Computed values

WReS4 (space group P-6m2) | LDA (VWN) | total magnetic moment per atom 0.1 μB per atom
GdYV2O8 (space group I-4m2) | PBE+U | total magnetic moment per atom 0.6 μB per atom